DFT results

reactant complex (RC) of the protolysis Al(CH3)(NH2)2(g) + NH3(g) → Al(NH2)3(g) + CH4(g), spin multiplicity 1 by r²SCAN-D4//ωB97X-D3(BJ) (remark: not checked against measurements) -> relative enthalpy ΔH at 298 K (isolated reactants taken as zero) -78.7 kJ/mol
the product complex of the gas-phase silylation Co(Me-amd)2 + Si2H6 → Co(Me-amd)(SiH3) + SiH3N(C(CH3)(NCH3))(CH3), quartet; Me-amd: N,N'-dimethylacetamidinate by PBE0-D3(BJ)//ωB97X-D3(BJ) (remark: not checked against measurements) -> relative enthalpy ΔH at 298 K (isolated reactants taken as zero) -28.7 kJ/mol